Computed values

Formula; Space group; System; Theory; Distance between the Ni-Si neighbours that the load stretches most (at 0% tensile strain) [Å]; Distance between the Ni-Si neighbours that the load stretches most (at 1% tensile strain) [Å]; Distance between the Ni-Si neighbours that the load stretches most (at 2.5% tensile strain) [Å]; Distance between the Ni-Si neighbours that the load stretches most (at 3.8% tensile strain) [Å]; Distance between the Ni-Si neighbours that the load stretches most (at 4.4% tensile strain) [Å]; Distance between the Ni-Si neighbours that the load stretches most (at 5% tensile strain) [Å]
Ni2Si; Pnma; Co2Si-type structure, axes b < a < c, in tension along [100], other stresses relaxed; r2SCAN; 2.691; 2.736; 2.810; 2.878; 2.910; 2.944